Calculated properties

When rhombohedral BiAlO₃ (space group #161) is calculated with DFT (LDA) (remark: doubtful: it includes the strain energy of another functional's geometry), the formation enthalpy is -2.41 eV atom⁻¹. When the (11-20) surface of Al2CO (space group R3m) (6.5 Å film) is calculated with DFT-PBE, the electron affinity (EA) is 4.59 eV.